formula, space group, case, method, remark, result
BaBi2O4, Fd-3m, -, r2SCAN meta-GGA, -, theoretical E_gap 1.62 eV
WAlO4, #71, under an applied pressure of 5 GPa, r2SCAN meta-GGA, "doubtful: the cells may differ in a second way, such as a distortion that only some of them made, so their differences needn't come from the stated change", a-axis length 6.326 Å; unit-cell parameter b 6.524 Å; lattice parameter c 11.59 Å; nearest-neighbor distance averaged over all atoms 1.892 Å; smallest first-neighbour distance of tungsten 1.861 Å; d_max from W to its first coordination shell 1.993 Å
Ca2ZnO3, P-3m1, -, vdW-DF-C09, -, polycrystalline shear modulus in the Voigt-Reuss-Hill approximation 50.32 GPa; Young's modulus (Voigt–Reuss–Hill average) 133.7 GPa; elastic tensor component C11 202.5 GPa; elastic tensor component C12 108.3 GPa; elastic tensor component C13 78.09 GPa
Ta5Cr4, #139, -, PET-OMat-S (machine-learned potential), -, atomic volume 15.3 Å^3/atom
Nb2Mo5, C2/m, -, r²SCAN-L, -, density of electronic states g(E) within roughly 0.2 eV on either side of the Fermi level 0.525 states/eV per atom
WTiPt2, Cmmm, -, RPA@r²SCAN, -, formation energy -0.58 eV atom⁻¹
ZrNb5C4, #156, -, HSE06 hybrid DFT, -, min. optical phonon freq. at Γ (imag. as negative) -72.14 cm^-1
PbGe2Si5, #25, under an applied pressure of 4 GPa, r2SCAN meta-GGA, -, a-axis length 3.936 Å; unit-cell parameter b 3.934 Å; lattice parameter c 11.23 Å; mass per unit volume 4.707 g/cm3; nearest-neighbor distance averaged over all atoms 2.389 Å; smallest first-neighbour distance of germanium 2.373 Å
La6InGa, P-6m2, at 2 GPa, BLYP, -, density of electronic states g(E) within roughly 0.2 eV on either side of the Fermi level 1.222 states/eV per atom
Pb2MgS3, #38, -, r2SCAN meta-GGA, -, mass per unit volume 5.940 g/cm3; nearest-neighbor distance averaged over all atoms 2.617 Å; a-axis length 12.32 Å; unit-cell parameter b 3.944 Å; lattice parameter c 12.30 Å; average distance from the Mg site to its first coordination shell 2.429 Å
Fe2Ir4Au3, #12, -, DFT-LDA, -, magnetic moment 0.66 μB per atom
Mn3AlTe6, #6, under an applied pressure of 3 GPa, v2-sregTM, -, density of electronic states g(E) within roughly 0.2 eV on either side of the Fermi level 0.427 states/eV per atom; spin polarization near the Fermi level 14.14 %; largest atomic spin magnetic moment 3.518 μB
Hf5Au3, #123, -, DFT (PBEsol), -, atomic volume 19.6 Å^3/atom
RbLi2BiCl6, R-3, -, DFT (PBEsol), -, min. optical phonon freq. at Γ (imag. as negative) 45.30 cm^-1
NaBiPb2O6, #99, -, MACE-MPA-0 (machine-learned potential), without LO-TO splitting, top zone-centre optical mode 617 cm^-1
NaZn4As3, #123, -, MACE-MPA-0 (machine-learned potential), -, formation energy -0.22 eV atom⁻¹